DFT results

amorphous InGaZnO4 (a-InGaZnO4), Ga atom (bonded to 4 O; 2.55 Å from the defect) at an O vacancy holding two H (charge 0; as one H on metal and a hydroxyl; the missing O was bonded to 3 In; nearest metals In at 2.0 Å, In at 2.1 Å, In at 2.3 Å, Zn at 3.0 Å and Zn at 3.2 Å) by r²SCAN (remark: not checked against measurements; a learned potential made the glass; it may ionize in a larger cell; includes a lasting rearrangement of the glass; with the core hole its sign may differ) => initial-state Ga 1s binding-energy shift (relative to its element's mean in the defect-free film) 0.04 eV, initial-state Ga 1s binding-energy shift (relative to the same atom without the defect) 0.17 eV